Simulation summary

Formula, Symmetry, Functional, Formation energy [eV/atom]
K2RuO4, #62, r²SCAN, -1.5
MgCd4Te5, #119, r²SCAN, -0.7